Within LDA, InGaPAs (R3m, rhombohedral) ((0001) in-plane biaxial strain of +1.5%) is found to have a lattice parameter a of 4.095 angstrom, a c-axis lattice parameter of 19.80 angstrom, a ρ of 5.030 g cm⁻³, an avg. NN distance r$_{NN}$ of 2.458 angstrom, a shortest P–neighbor distance in the first coordination shell of 2.458 angstrom and a longest P bond length in the first coordination shell of 2.527 angstrom.
Within GGA-PBE, InGa$_{3}$P$_{4}$ (R3m, rhombohedral) is found to have a ρ of 4.182 g cm⁻³, an avg. NN distance r$_{NN}$ of 2.402 angstrom, a lattice parameter a of 3.972 angstrom, a c-axis lattice parameter of 39.05 angstrom and an average of the 4 shortest interatomic distances from the P site of 2.436 angstrom.
Within PBE+D3(BJ), Sn$_{2}$S$_{3}$Se (P3m1, trigonal) (external pressure of 0.5 GPa) is found to have a wavenumber of the lowest-lying optical phonon at the Brillouin zone centre (negative if imaginary) of 31.40 cm^-1.
Zr$_{2}$S$_{2}$TeSe (P3m1, trigonal) was studied in r²SCAN, where its density of states within about 0.4 eV of the Fermi energy equals 0.150 states/eV per atom.